Task: estimate the DFT (r2SCAN) result for the (S_Zn + Zn_S) defect complex in zinc(II) sulfide [P3m1] (charge: 0) (remark: ends as another defect, in which an exchanged atom lies far from the site that it was given).
Answer: energy to exchange two nearby atoms 7.41 eV

Q: What does DFT (r2SCAN) give for the (N_Sr + Sr_N) defect complex in strontium pernitride [I4/mmm] (charge: 0) (remark: ends as another defect, in which an exchanged atom lies far from the site that it was given)?
A: The energy to exchange two nearby atoms is 7.30 eV.